Relaxed structures from a DFT study of these cases:
- an As vacancy with added H near the interface of pseudomorphic In0.5Ga0.5As on InP(001)
- an As vacancy near the interface of pseudomorphic In0.5Ga0.5As on InP(001)

They can include metastable forms and reference structures, such as a clean host or a free molecule. Learned potentials proposed many of the starting structures, and made any amorphous part.

A periodic cell (As55Ga24HIn72P40, charge +1, net moment 1 μB), relaxed in HSE06:
192
Lattice="11.8138 0 0 0 11.8138 0 0 0 35.5036" pbc="T T T"
As 4.375 1.565 0.751
As 10.282 1.565 0.751
As 1.529 4.341 0.751
As 7.436 4.342 0.751
As 4.374 7.471 0.752
As 10.281 7.472 0.751
As 1.529 10.248 0.751
As 7.436 10.248 0.751
In 0.003 0.005 2.192
In 5.909 0.004 2.191
Ga 2.955 2.957 2.224
Ga 8.862 2.958 2.224
In 0.002 5.911 2.191
In 5.909 5.911 2.192
Ga 2.955 8.864 2.224
Ga 8.862 8.865 2.224
As 1.6 1.466 3.678
As 7.506 1.466 3.675
As 4.311 4.452 3.676
As 10.218 4.453 3.676
As 1.599 7.372 3.676
As 7.506 7.374 3.678
As 4.312 10.359 3.676
As 10.218 10.36 3.676
In 0.005 2.964 5.127
In 5.912 2.962 5.125
In 0.005 8.87 5.124
In 5.912 8.871 5.128
Ga 2.959 0.008 5.153
Ga 8.866 0.011 5.152
Ga 2.957 5.915 5.152
Ga 8.865 5.917 5.153
As 4.329 1.489 6.612
As 10.234 1.491 6.612
As 1.589 4.439 6.613
As 7.496 4.44 6.61
As 4.326 7.396 6.61
As 10.235 7.398 6.612
As 1.59 10.345 6.61
As 7.497 10.351 6.613
In 0.01 0.015 8.078
In 5.917 0.018 8.085
Ga 2.962 2.966 8.067
Ga 8.868 2.972 8.067
In 0.008 5.923 8.082
In 5.913 5.92 8.079
Ga 2.96 8.872 8.067
Ga 8.87 8.879 8.066
As 1.602 1.496 9.546
As 4.322 4.441 9.548
As 10.228 4.444 9.548
As 7.503 7.41 9.54
As 4.323 10.345 9.545
As 10.235 10.349 9.549
As 7.507 1.508 9.552
As 1.601 7.404 9.553
Ga 2.966 0.015 10.998
Ga 8.88 0.029 10.998
In 0.014 2.974 11.01
In 5.915 2.98 11.024
Ga 2.96 5.918 11.006
Ga 8.868 5.938 10.992
In 0.013 8.88 11.02
In 5.912 8.874 11.014
As 4.328 1.482 12.482
As 10.248 1.493 12.483
As 1.593 4.458 12.49
As 7.502 4.487 12.483
As 4.332 7.385 12.492
As 10.239 7.388 12.485
As 1.602 10.37 12.489
As 7.503 10.372 12.465
Ga 2.965 2.969 13.924
Ga 8.883 3.003 13.902
Ga 2.953 8.863 13.921
Ga 8.899 8.919 13.896
In 0.024 0.033 13.975
In 5.95 0.047 13.951
In 0.011 5.927 13.976
In 5.91 5.925 13.992
As 1.623 1.521 15.436
As 7.534 1.561 15.378
As 4.316 4.409 15.439
As 10.228 4.433 15.43
As 1.596 7.428 15.439
As 7.565 7.449 15.43
As 10.234 10.348 15.404
As 4.325 10.367 15.404
Ga 8.823 0.013 16.803
In 5.726 8.672 16.769
Ga 2.959 0.008 16.883
In 5.93 2.948 16.908
In 11.801 2.945 16.915
Ga 2.918 5.882 16.86
Ga 8.87 5.91 16.89
In 11.798 8.89 16.914
H 7.793 10.965 17.675
As 10.257 1.361 18.311
As 4.472 1.3 18.357
As 1.522 4.502 18.367
As 7.45 4.518 18.354
As 4.328 7.246 18.408
As 10.208 7.376 18.371
As 1.538 10.433 18.352
In 11.792 0.005 19.932
In 2.981 2.899 19.901
In 8.875 2.928 19.888
In 2.911 8.857 19.93
In 5.909 5.858 19.976
In 11.774 5.922 19.954
In 8.746 8.864 20.011
In 5.948 11.675 20.013
P 7.399 1.447 21.376
P 1.464 1.476 21.392
P 4.423 4.374 21.407
P 10.331 4.392 21.397
P 1.449 7.384 21.411
P 4.411 10.257 21.444
P 10.312 10.326 21.39
P 7.324 7.355 21.464
In -0.001 2.941 22.897
In 5.896 2.905 22.889
In 2.938 5.88 22.873
In 8.861 5.861 22.895
In 11.784 8.839 22.899
In 2.927 11.803 22.881
In 8.859 11.803 22.898
In 5.878 8.825 22.966
P 4.415 1.444 24.355
P 10.334 1.463 24.359
P 1.47 4.417 24.358
P 7.371 4.391 24.352
P 4.394 7.338 24.381
P 10.316 7.358 24.358
P 1.456 10.321 24.351
P 7.38 10.327 24.366
In 2.946 2.936 25.838
In 8.854 2.932 25.846
In 5.897 5.871 25.843
In 11.805 5.891 25.84
In 2.928 8.842 25.845
In 8.849 8.842 25.847
In 5.896 11.795 25.847
In 11.804 11.799 25.843
P 1.469 1.46 27.303
P 7.373 1.458 27.308
P 4.42 4.407 27.31
P 10.328 4.416 27.304
P 1.459 7.366 27.311
P 7.37 7.36 27.301
P 4.416 10.319 27.302
P 10.329 10.322 27.306
In 5.901 2.937 28.79
In 11.808 2.941 28.783
In 2.946 5.892 28.787
In 8.853 5.893 28.787
In 5.897 8.843 28.78
In 11.803 8.848 28.79
In 2.946 11.8 28.787
In 8.853 11.799 28.789
P 10.325 1.473 30.25
P 7.378 10.315 30.248
P 4.418 1.47 30.254
P 1.474 4.411 30.252
P 7.382 4.411 30.252
P 4.417 7.378 30.251
P 10.322 7.379 30.253
P 1.474 10.319 30.252
In 2.949 2.945 31.748
In 8.857 2.945 31.747
In 5.902 5.899 31.71
In 11.809 5.899 31.711
In 2.949 8.852 31.747
In 8.854 8.852 31.748
In 5.903 11.803 31.711
In 11.809 11.807 31.711
P 1.466 1.449 33.2
P 7.374 1.448 33.198
P 4.431 4.445 33.199
P 10.338 4.445 33.199
P 1.466 7.356 33.199
P 7.372 7.356 33.2
P 4.431 10.351 33.2
P 10.337 10.352 33.198
In -0.001 2.951 34.652
In 5.906 2.951 34.651
In 2.952 5.904 34.7
In 8.859 5.905 34.7
In 5.905 8.857 34.653
In 11.812 8.858 34.651
In 2.952 11.811 34.7
In 8.86 11.812 34.7

A periodic cell (As55Ga24HIn72P40, charge +1, net moment 1 μB), relaxed in HSE06:
192
Lattice="11.8138 0 0 0 11.8138 0 0 0 35.5036" pbc="T T T"
As 4.373 1.565 0.741
As 10.281 1.566 0.742
As 1.528 4.342 0.742
As 7.435 4.342 0.742
As 4.373 7.472 0.743
As 10.28 7.473 0.741
As 1.528 10.249 0.742
As 7.435 10.249 0.741
In -0.001 0.002 2.182
In 5.905 0.002 2.181
Ga 2.952 2.955 2.214
Ga 8.859 2.956 2.214
In 5.905 5.909 2.182
In 11.812 5.909 2.181
Ga 2.951 8.862 2.214
Ga 8.858 8.863 2.214
As 1.596 1.464 3.667
As 7.502 1.464 3.665
As 4.307 4.45 3.667
As 10.214 4.452 3.666
As 1.594 7.37 3.666
As 7.502 7.371 3.667
As 4.307 10.358 3.665
As 10.213 10.358 3.666
Ga 2.953 0.005 5.142
Ga 8.859 0.007 5.141
In -0.001 2.96 5.114
In 5.906 2.958 5.114
Ga 2.951 5.912 5.141
Ga 8.859 5.913 5.142
In 5.904 8.866 5.115
In 11.812 8.866 5.114
As 4.322 1.484 6.602
As 10.227 1.487 6.6
As 1.582 4.436 6.601
As 7.489 4.435 6.599
As 4.319 7.392 6.6
As 10.226 7.394 6.601
As 1.582 10.341 6.599
As 7.487 10.345 6.599
In 0 0.01 8.066
In 5.907 0.009 8.074
Ga 2.955 2.963 8.054
Ga 8.861 2.964 8.055
In 0 5.917 8.069
In 5.904 5.913 8.068
Ga 2.95 8.867 8.056
Ga 8.856 8.873 8.052
As 1.592 1.493 9.532
As 7.498 1.499 9.539
As 4.313 4.434 9.537
As 10.221 4.436 9.536
As 1.591 7.398 9.54
As 7.493 7.402 9.53
As 4.311 10.339 9.536
As 10.219 10.345 9.532
Ga 2.954 0.014 10.986
Ga 8.866 0.019 10.985
In 0.01 2.972 11
In 5.907 2.97 11.009
Ga 2.952 5.914 10.994
Ga 8.859 5.927 10.979
In 5.893 8.858 11.004
In 11.808 8.873 10.998
As 4.319 1.478 12.471
As 10.238 1.486 12.472
As 1.587 4.454 12.483
As 7.477 4.49 12.468
As 4.313 7.372 12.485
As 10.231 7.378 12.469
As 1.589 10.353 12.465
As 7.488 10.361 12.45
In 0.04 0.032 13.944
Ga 2.958 2.964 13.917
Ga 8.881 3.025 13.865
Ga 8.822 8.849 13.874
Ga 2.944 8.858 13.921
In 5.881 11.785 13.937
In 0.002 5.922 13.968
In 5.894 5.933 14.003
As 7.468 1.568 15.329
As 1.615 1.517 15.436
As 4.31 4.394 15.436
As 10.213 4.434 15.426
As 1.583 7.418 15.434
As 7.488 7.464 15.437
As 4.317 10.293 15.414
As 10.241 10.277 15.371
Ga 9.158 0.299 16.494
Ga 8.846 5.957 16.844
Ga 2.991 11.803 16.837
In 0.013 2.985 16.907
In 5.921 2.965 16.945
Ga 2.947 5.905 16.863
In 0.012 8.877 16.954
In 5.977 8.986 17.016
As 7.451 4.555 18.341
As 4.384 7.3 18.318
As 1.576 10.434 18.345
As 4.504 1.257 18.357
As 10.272 1.379 18.353
As 1.537 4.519 18.375
As 10.167 7.412 18.377
H 7.455 10.354 19.541
In 3.005 2.887 19.89
In 8.831 2.972 19.898
In 5.871 5.902 19.942
In 11.761 5.944 19.943
In 2.955 8.816 19.898
In 0.023 11.781 19.941
In 6.008 11.647 20.039
In 8.742 8.931 20.054
P 1.474 1.482 21.383
P 7.401 1.471 21.395
P 4.433 4.383 21.392
P 10.337 4.399 21.387
P 1.457 7.39 21.397
P 7.327 7.365 21.443
P 4.421 10.254 21.426
P 10.351 10.336 21.423
In 8.878 0.012 22.904
In 0.007 2.948 22.889
In 5.9 2.929 22.894
In 2.941 5.881 22.856
In 8.862 5.879 22.878
In 0.002 8.841 22.911
In 2.948 11.804 22.865
In 5.883 8.826 22.958
P 4.423 1.452 24.346
P 1.477 4.423 24.349
P 7.382 4.41 24.347
P 10.325 7.364 24.35
P 1.48 10.332 24.349
P 10.349 1.478 24.363
P 4.398 7.339 24.371
P 7.389 10.335 24.353
In 2.952 2.94 25.83
In 8.86 2.946 25.841
In 5.902 5.881 25.838
In 11.811 5.895 25.833
In 2.943 8.846 25.842
In 8.857 8.85 25.836
In 0.005 11.804 25.838
In 5.905 11.801 25.836
P 1.477 1.467 27.3
P 7.38 1.466 27.298
P 4.426 4.412 27.302
P 10.336 4.425 27.301
P 1.466 7.371 27.303
P 7.377 7.369 27.293
P 4.427 10.325 27.297
P 10.337 10.328 27.296
In -0.001 2.945 28.778
In 5.905 2.941 28.781
In 2.95 5.896 28.779
In 8.857 5.901 28.78
In 5.904 8.849 28.775
In 11.809 8.852 28.781
In 2.954 11.804 28.781
In 8.859 11.804 28.778
P 4.423 1.475 30.247
P 10.329 1.477 30.242
P 1.479 4.416 30.245
P 7.386 4.416 30.244
P 4.422 7.383 30.242
P 10.327 7.385 30.246
P 1.479 10.323 30.244
P 7.385 10.321 30.241
In 2.952 2.948 31.74
In 8.859 2.948 31.738
In 5.905 5.901 31.702
In 11.812 5.902 31.703
In 2.952 8.854 31.738
In 8.857 8.856 31.741
In 5.907 11.806 31.703
In 11.812 11.809 31.702
P 1.468 1.451 33.191
P 7.376 1.451 33.19
P 4.433 4.448 33.191
P 10.34 4.448 33.191
P 1.468 7.359 33.191
P 7.374 7.358 33.191
P 4.433 10.354 33.191
P 10.34 10.356 33.191
In 5.906 2.951 34.642
In 11.812 2.951 34.643
In 5.905 8.858 34.644
In 11.812 8.859 34.642
In 2.952 5.905 34.691
In 8.858 5.905 34.691
In 2.952 11.812 34.691
In 8.859 11.813 34.692

A periodic cell (As55Ga24HIn72P40), relaxed in HSE06:
192
Lattice="11.8138 0 0 0 11.8138 0 0 0 35.5036" pbc="T T T"
As 10.278 1.561 0.749
As 4.372 1.561 0.75
As 1.526 4.339 0.751
As 7.432 4.34 0.751
As 4.371 7.467 0.751
As 10.278 7.468 0.751
As 1.526 10.245 0.751
As 7.433 10.246 0.751
In 0.006 0.009 2.197
In 5.912 0.007 2.198
Ga 2.957 2.959 2.229
Ga 8.865 2.961 2.228
In 0.005 5.914 2.198
In 5.913 5.916 2.2
Ga 2.958 8.866 2.23
Ga 8.864 8.867 2.23
As 1.603 1.472 3.687
As 7.511 1.472 3.682
As 4.315 4.456 3.682
As 10.223 4.456 3.684
As 1.603 7.377 3.683
As 7.51 7.381 3.688
As 4.318 10.362 3.686
As 10.223 10.365 3.682
In 0.015 2.975 5.146
In 5.922 2.974 5.14
In 0.015 8.881 5.139
Ga 2.969 0.018 5.168
Ga 8.876 0.022 5.165
Ga 2.967 5.925 5.166
Ga 8.875 5.927 5.168
In 5.925 8.884 5.151
As 4.341 1.501 6.625
As 10.244 1.501 6.629
As 1.601 4.454 6.631
As 7.505 4.452 6.625
As 4.336 7.405 6.626
As 10.247 7.41 6.625
As 1.6 10.357 6.626
As 7.513 10.369 6.632
In 0.024 0.029 8.106
In 5.937 0.043 8.114
Ga 2.982 2.983 8.091
Ga 8.881 2.987 8.092
In 0.026 5.946 8.11
In 5.929 5.937 8.106
Ga 2.975 8.888 8.092
Ga 8.893 8.899 8.093
As 1.624 1.51 9.563
As 7.521 1.535 9.585
As 4.341 4.456 9.576
As 10.241 4.466 9.565
As 1.617 7.427 9.582
As 7.519 7.438 9.555
As 4.348 10.359 9.561
As 10.263 10.362 9.584
Ga 2.998 0.033 11.024
Ga 8.893 0.043 11.031
In 0.037 2.998 11.025
Ga 2.987 5.946 11.042
Ga 8.886 5.972 11.015
In 5.943 3.018 11.08
In 0.053 8.91 11.086
In 5.938 8.901 11.053
As 4.359 1.491 12.511
As 10.27 1.519 12.489
As 1.614 4.481 12.506
As 7.506 4.57 12.523
As 4.362 7.41 12.529
As 10.247 7.418 12.516
As 1.683 10.382 12.542
As 7.521 10.394 12.507
Ga 2.993 2.99 13.941
Ga 8.902 3.059 13.885
In 5.943 0.035 14.022
In 0.069 0.058 13.967
In 0.035 5.958 13.996
Ga 3.056 8.894 14.03
Ga 8.888 8.916 13.967
In 5.941 6.022 14.098
As 7.556 1.622 15.338
As 1.649 1.54 15.441
As 10.244 4.461 15.431
As 10.285 10.375 15.384
As 4.338 4.429 15.454
As 1.62 7.45 15.461
As 7.51 7.579 15.575
As 4.469 10.312 15.575
Ga 8.904 0.107 16.724
Ga 2.999 0.007 16.862
In 0.022 2.984 16.914
In 5.951 2.956 16.919
Ga 2.965 5.922 16.878
Ga 8.865 5.952 16.865
In 11.809 8.91 16.933
In 6.104 9.058 17.366
H 7.86 11.085 17.553
As 10.294 1.399 18.294
As 4.484 1.29 18.353
As 1.55 4.528 18.369
As 7.454 4.541 18.356
As 4.38 7.293 18.37
As 10.199 7.384 18.367
As 1.565 10.436 18.358
In 8.54 8.87 19.845
In 5.968 11.438 19.821
In 2.966 2.864 19.891
In 8.831 2.894 19.867
In 11.74 5.901 19.945
In 2.907 8.795 19.92
In 11.76 11.777 19.91
In 5.847 5.847 19.963
P 7.332 1.33 21.262
P 10.208 10.265 21.287
P 1.432 1.443 21.375
P 4.397 4.335 21.405
P 10.297 4.359 21.381
P 7.297 7.325 21.447
P 1.412 7.356 21.407
P 4.384 10.234 21.425
In 5.881 2.817 22.815
In 11.705 8.822 22.832
In 2.904 11.768 22.848
In 8.822 11.769 22.824
In 11.785 2.912 22.871
In 2.909 5.85 22.854
In 8.827 5.837 22.863
In 5.847 8.797 22.932
P 4.391 1.409 24.333
P 10.294 1.422 24.318
P 7.337 4.335 24.301
P 1.441 4.386 24.344
P 10.282 7.333 24.337
P 1.404 10.288 24.304
P 7.356 10.303 24.338
P 4.368 7.31 24.364
In 2.927 2.907 25.809
In 8.826 2.9 25.805
In 5.875 5.828 25.799
In 11.778 5.87 25.812
In 2.888 8.819 25.802
In 8.819 8.82 25.818
In 5.875 11.764 25.818
In 11.773 11.77 25.804
P 1.442 1.432 27.277
P 7.35 1.433 27.289
P 4.399 4.38 27.292
P 10.301 4.388 27.278
P 1.433 7.344 27.293
P 7.343 7.326 27.273
P 4.384 10.291 27.275
P 10.304 10.298 27.288
In 5.873 8.817 28.748
In 5.884 2.915 28.769
In 11.788 2.92 28.755
In 2.928 5.874 28.762
In 8.833 5.871 28.761
In 11.783 8.831 28.769
In 2.925 11.78 28.761
In 8.834 11.779 28.767
P 4.398 1.45 30.238
P 10.309 1.455 30.236
P 1.455 4.392 30.234
P 7.364 4.393 30.239
P 4.399 7.359 30.237
P 10.303 7.359 30.238
P 1.456 10.301 30.239
P 7.356 10.292 30.229
In 2.936 2.932 31.732
In 8.846 2.933 31.734
In 5.891 5.886 31.697
In 11.797 5.886 31.695
In 2.937 8.839 31.733
In 8.839 8.839 31.731
In 5.89 11.788 31.694
In 11.797 11.795 31.698
P 1.456 1.439 33.193
P 7.362 1.436 33.189
P 4.42 4.433 33.191
P 10.328 4.434 33.192
P 1.455 7.345 33.191
P 7.361 7.345 33.193
P 4.42 10.339 33.192
P 10.325 10.34 33.189
In 5.901 2.945 34.647
In 11.808 2.947 34.648
In 5.901 8.853 34.649
In 11.807 8.853 34.647
In 2.947 5.899 34.695
In 8.855 5.9 34.695
In 2.948 11.806 34.695
In 8.854 11.806 34.695

A periodic cell (As55Ga24HIn72P40), relaxed in HSE06:
192
Lattice="11.8138 0 0 0 11.8138 0 0 0 35.5036" pbc="T T T"
As 4.372 1.561 0.747
As 10.279 1.562 0.748
As 1.526 4.338 0.749
As 7.433 4.339 0.748
As 4.371 7.468 0.749
As 10.278 7.469 0.748
As 1.526 10.245 0.748
As 7.433 10.245 0.748
In 0.004 0.004 2.19
In 5.909 0.003 2.19
Ga 2.955 2.956 2.223
Ga 8.862 2.958 2.222
In 0.002 5.91 2.19
In 5.909 5.911 2.192
Ga 2.954 8.863 2.223
Ga 8.861 8.864 2.223
As 1.6 1.466 3.679
As 7.507 1.467 3.675
As 4.312 4.451 3.676
As 10.218 4.453 3.677
As 1.599 7.372 3.676
As 7.506 7.375 3.678
As 4.313 10.359 3.676
As 10.219 10.36 3.675
In 0.008 2.966 5.132
In 5.915 2.964 5.13
In 0.007 8.873 5.129
In 5.915 8.874 5.134
Ga 2.963 0.01 5.157
Ga 8.869 0.014 5.153
Ga 2.96 5.917 5.154
Ga 8.868 5.92 5.158
As 4.334 1.49 6.616
As 10.237 1.492 6.615
As 1.593 4.443 6.616
As 7.498 4.443 6.614
As 4.329 7.397 6.613
As 10.238 7.402 6.616
As 1.593 10.347 6.614
As 7.502 10.357 6.613
In 0.015 0.02 8.088
In 5.927 0.023 8.097
Ga 2.968 2.971 8.075
Ga 8.873 2.976 8.075
In 0.015 5.93 8.091
In 5.917 5.925 8.09
Ga 2.965 8.876 8.075
Ga 8.875 8.889 8.074
As 1.609 1.502 9.55
As 7.505 7.423 9.542
As 4.334 10.346 9.548
As 7.514 1.516 9.562
As 4.327 4.444 9.556
As 10.235 4.449 9.551
As 1.607 7.41 9.561
As 10.243 10.355 9.558
Ga 2.981 0.021 11.003
Ga 8.891 0.04 11.015
In 0.024 2.982 11.022
In 5.922 2.988 11.042
Ga 2.966 5.923 11.024
Ga 8.876 5.954 10.994
In 0.022 8.887 11.04
In 5.914 8.877 11.037
As 4.333 1.486 12.491
As 10.263 1.506 12.495
As 1.6 4.464 12.504
As 7.505 4.517 12.479
As 4.336 7.384 12.513
As 10.246 7.391 12.492
As 1.627 10.374 12.492
As 7.51 10.38 12.472
Ga 2.973 2.975 13.949
Ga 8.895 3.045 13.898
Ga 8.907 8.927 13.908
In 0.063 0.047 13.98
In 5.96 0.054 13.97
In 0.02 5.936 14.001
In 5.915 5.928 14.029
Ga 2.961 8.867 13.955
As 7.54 1.612 15.344
As 7.57 7.462 15.444
As 4.341 10.37 15.424
As 10.276 10.352 15.377
As 1.644 1.527 15.464
As 4.325 4.399 15.469
As 10.234 4.452 15.452
As 1.591 7.437 15.469
Ga 8.85 0.047 16.715
In 5.746 8.688 16.817
Ga 2.998 0.022 16.926
In 11.802 2.947 16.939
Ga 2.914 5.876 16.884
Ga 8.886 5.943 16.93
In 5.921 2.907 16.954
In 11.763 8.877 16.962
H 7.776 10.982 17.459
As 10.243 1.348 18.303
As 4.574 1.187 18.43
As 1.521 4.5 18.397
As 7.447 4.516 18.357
As 4.327 7.243 18.424
As 10.096 7.475 18.445
As 1.539 10.43 18.356
In 3.021 2.839 19.887
In 8.845 2.899 19.9
In 11.715 5.96 19.936
In 8.412 9.136 19.909
In 6.225 11.338 19.914
In 11.763 11.788 19.941
In 5.921 5.862 19.999
In 2.918 8.868 19.956
P 7.361 1.391 21.343
P 1.455 1.46 21.378
P 4.417 4.357 21.398
P 10.318 4.384 21.383
P 1.432 7.376 21.402
P 4.426 10.276 21.437
P 10.259 10.288 21.356
P 7.341 7.368 21.456
In 5.895 2.865 22.853
In 11.806 2.933 22.872
In 2.923 5.865 22.851
In 8.841 5.862 22.869
In 5.848 8.795 22.944
In 11.745 8.838 22.863
In 2.927 11.783 22.857
In 8.865 11.807 22.869
P 4.403 1.432 24.346
P 1.459 4.405 24.349
P 7.358 4.372 24.33
P 10.304 7.346 24.349
P 1.436 10.308 24.329
P 7.368 10.316 24.34
P 10.33 1.459 24.353
P 4.372 7.316 24.38
In 2.938 2.923 25.82
In 8.841 2.925 25.824
In 5.887 5.849 25.819
In 11.792 5.882 25.822
In 2.906 8.832 25.821
In 8.831 8.836 25.819
In 5.891 11.777 25.82
In 11.796 11.786 25.822
P 1.458 1.449 27.295
P 7.362 1.446 27.296
P 4.41 4.394 27.304
P 10.317 4.406 27.296
P 7.358 7.347 27.286
P 1.446 7.355 27.305
P 4.402 10.306 27.288
P 10.316 10.311 27.294
In 5.892 2.924 28.774
In 11.797 2.931 28.767
In 2.936 5.883 28.771
In 8.842 5.886 28.769
In 5.885 8.831 28.758
In 11.79 8.84 28.773
In 2.939 11.79 28.77
In 8.843 11.789 28.77
P 4.409 1.459 30.247
P 10.316 1.463 30.242
P 1.464 4.401 30.244
P 7.372 4.402 30.244
P 4.408 7.369 30.243
P 10.312 7.37 30.247
P 1.465 10.31 30.244
P 7.368 10.304 30.238
In 2.942 2.937 31.736
In 8.85 2.938 31.735
In 5.896 5.891 31.698
In 11.802 5.892 31.699
In 2.942 8.845 31.735
In 8.845 8.846 31.736
In 5.897 11.794 31.699
In 11.802 11.8 31.699
P 1.46 1.442 33.195
P 7.367 1.441 33.193
P 4.425 4.438 33.193
P 10.332 4.438 33.194
P 1.46 7.349 33.194
P 7.365 7.349 33.195
P 4.425 10.344 33.194
P 10.33 10.346 33.192
In 5.903 2.946 34.645
In 11.809 2.947 34.646
In 5.901 8.853 34.647
In 11.808 8.855 34.645
In 2.949 5.9 34.693
In 8.855 5.901 34.693
In 2.949 11.807 34.693
In 8.856 11.808 34.694

A periodic cell (As55Ga24HIn72P40, charge -1, net moment 1 μB), relaxed in HSE06:
192
Lattice="11.8138 0 0 0 11.8138 0 0 0 35.5036" pbc="T T T"
As 4.373 1.563 0.749
As 7.434 4.342 0.75
As 10.28 7.471 0.749
As 1.528 10.249 0.75
As 7.434 10.248 0.75
As 10.281 1.565 0.75
As 1.528 4.341 0.75
As 4.373 7.47 0.751
In 0.004 0.006 2.197
In 5.909 0.005 2.197
Ga 2.955 2.958 2.228
Ga 8.862 2.96 2.227
In 0.002 5.912 2.197
In 5.91 5.913 2.199
Ga 2.955 8.865 2.228
Ga 8.862 8.866 2.228
As 1.599 1.47 3.683
As 7.506 1.471 3.678
As 4.311 4.453 3.68
As 10.217 4.455 3.681
As 1.598 7.376 3.68
As 7.505 7.378 3.683
As 4.311 10.361 3.68
As 10.218 10.361 3.679
In 0.006 2.968 5.143
In 5.913 2.967 5.141
In 0.005 8.874 5.141
In 5.913 8.877 5.145
Ga 2.96 0.012 5.167
Ga 8.866 0.016 5.161
Ga 2.958 5.92 5.163
Ga 8.866 5.921 5.167
As 4.332 1.492 6.622
As 10.233 1.493 6.62
As 1.59 4.448 6.621
As 7.495 4.447 6.621
As 4.326 7.398 6.619
As 10.234 7.403 6.622
As 1.589 10.352 6.622
As 7.498 10.361 6.62
In 0.007 0.02 8.104
In 5.923 0.027 8.114
Ga 2.965 2.975 8.086
Ga 8.868 2.975 8.09
In 0.011 5.933 8.107
In 5.914 5.928 8.106
Ga 2.962 8.878 8.089
Ga 8.869 8.89 8.088
As 1.603 1.507 9.553
As 7.508 1.519 9.575
As 4.323 4.445 9.564
As 10.229 4.45 9.558
As 1.602 7.415 9.569
As 7.5 7.427 9.553
As 4.332 10.345 9.557
As 10.232 10.355 9.567
Ga 2.972 0.023 11.015
Ga 8.876 0.033 11.038
In 0.018 2.985 11.037
Ga 2.966 5.93 11.039
Ga 8.867 5.95 11.012
In 5.921 2.997 11.067
In 0.015 8.892 11.059
In 5.913 8.882 11.063
As 4.329 1.485 12.494
As 10.253 1.507 12.5
As 1.595 4.47 12.51
As 7.488 4.535 12.502
As 4.33 7.385 12.525
As 10.239 7.39 12.498
As 1.626 10.375 12.498
As 7.504 10.379 12.501
Ga 8.88 3.048 13.905
Ga 8.875 8.883 13.95
In 0.058 0.045 13.985
In 5.912 0.027 14.006
Ga 2.971 2.976 13.956
In 0.013 5.939 14.015
Ga 2.979 8.882 13.986
In 5.918 5.974 14.083
As 7.528 1.601 15.34
As 10.272 10.343 15.372
As 1.633 1.532 15.465
As 4.322 4.4 15.469
As 10.22 4.455 15.457
As 1.591 7.436 15.471
As 7.496 7.526 15.511
As 4.368 10.308 15.473
Ga 8.849 0.039 16.713
Ga 3.016 0.005 16.885
In 11.791 2.949 16.946
Ga 2.934 5.893 16.898
Ga 8.854 5.981 16.896
In 5.925 2.913 16.955
In 11.772 8.885 16.965
In 6.023 9.054 17.181
H 7.75 10.949 17.413
As 10.235 1.341 18.308
As 4.372 7.286 18.338
As 4.575 1.178 18.417
As 1.521 4.497 18.39
As 7.448 4.531 18.354
As 10.096 7.476 18.439
As 1.559 10.429 18.354
In 3.025 2.836 19.872
In 8.828 2.9 19.89
In 11.716 5.953 19.926
In 2.942 8.813 19.914
In 8.442 9.144 19.928
In 6.242 11.291 19.868
In 11.776 11.779 19.928
In 5.872 5.887 19.954
P 7.348 1.382 21.33
P 1.461 1.458 21.373
P 4.422 4.354 21.393
P 10.315 4.378 21.378
P 1.434 7.369 21.4
P 7.332 7.358 21.437
P 4.426 10.257 21.409
P 10.291 10.291 21.378
In 8.866 0 22.847
In 5.906 2.867 22.838
In 2.927 5.858 22.835
In 8.839 5.865 22.848
In 2.945 11.775 22.829
In 11.81 2.931 22.86
In 5.851 8.794 22.922
In 11.771 8.837 22.867
P 4.411 1.43 24.336
P 10.334 1.458 24.349
P 1.463 4.402 24.347
P 7.365 4.375 24.328
P 10.309 7.344 24.343
P 1.46 10.311 24.333
P 7.374 10.315 24.33
P 4.379 7.314 24.373
In 2.946 2.918 25.806
In 8.849 2.927 25.813
In 5.894 5.851 25.808
In 11.796 5.882 25.811
In 2.922 8.83 25.816
In 8.838 8.837 25.805
In 5.898 11.777 25.805
In 11.806 11.786 25.809
P 1.465 1.449 27.293
P 7.369 1.447 27.291
P 4.416 4.393 27.299
P 10.323 4.407 27.296
P 7.365 7.349 27.284
P 1.453 7.355 27.301
P 4.415 10.308 27.288
P 10.323 10.312 27.288
In 5.899 2.924 28.765
In 11.805 2.932 28.761
In 2.943 5.883 28.763
In 8.848 5.888 28.763
In 5.895 8.833 28.755
In 11.797 8.841 28.765
In 2.946 11.79 28.763
In 8.851 11.79 28.761
P 4.415 1.461 30.246
P 10.322 1.464 30.241
P 1.471 4.403 30.244
P 7.378 4.404 30.242
P 4.414 7.37 30.241
P 10.318 7.373 30.245
P 1.471 10.311 30.242
P 7.376 10.307 30.239
In 2.948 2.939 31.733
In 8.855 2.94 31.732
In 5.901 5.892 31.696
In 11.807 5.894 31.696
In 2.947 8.846 31.731
In 8.851 8.848 31.734
In 5.903 11.796 31.697
In 11.808 11.801 31.696
P 1.464 1.445 33.194
P 7.372 1.444 33.193
P 4.429 4.44 33.194
P 10.336 4.441 33.194
P 1.464 7.352 33.194
P 7.37 7.351 33.195
P 4.429 10.346 33.194
P 10.336 10.348 33.194
In 5.906 2.948 34.647
In 11.812 2.949 34.647
In 5.904 8.855 34.648
In 11.812 8.856 34.647
In 2.952 5.902 34.695
In 8.858 5.902 34.694
In 2.952 11.808 34.694
In 8.859 11.81 34.695
